Computed values

Calculations on an antimony substitutional on selenium in P2Se (P21/m) (site fraction 1/8) with HISS (remark: doubtful: the moment doesn't fit the electron count, so bands are partly filled on this k-mesh) yield a theoretical gap between filled and empty levels of 0.000 eV, a net spin moment of the cell of 0.750 μB and a largest spin moment on one atom of 0.243 μB. Calculations on the KRhSe2 (10-10) surface (P-3m1) (16.5 Å thin film) with LDA (remark: doubtful: it includes the strain energy of another functional's geometry) yield a surface energy of 0.61 J/m2. Calculations on Ca2Cu2Sn (C2/c) with HSE06 yield a theoretical band gap of 0.00 eV. Calculations on the (010) surface of Pb4SnSTe4 (Cm) (9.1 Å film) with LDA yield a theoretical band gap of 0.78 eV. With TM, we obtain for a tantalum substitutional on titanium in TiNiAl5 (R3m) (site fraction 1/4) a density of states within about 0.4 eV of the Fermi level of 0.503 states/eV per atom. Calculations on a neutral Li interstitial in TeSO4 (Cc) (24-atom cell) with PBEsol yield a theoretical gap between filled and empty levels of 0.193 eV. Calculations on the (010) surface of La2MnNiO6 (P21/c) (5.4 Å film) with PBEsol yield a net moment of 0.50 μB/atom. With HSE06, we obtain for CdZn2HgSe3Te (Cm) a volume of 27.5 Å³/atom.